crystal  space group  system  functional  remark  defect formation energy [eV]
Cd1 Cl6 Cs2 Sr1  Fm-3m  neutral V_Cl, 30 atoms per supercell, pure elements as reference  DFT (r2SCAN)  -  4.05
Cd4 S1 Se1 Te2  Pmm2  neutral Se_Te, 32 atoms per supercell, pure elements as reference  r2SCAN+D3(BJ)  doubtful: it includes the strain energy of another functional's geometry  -0.49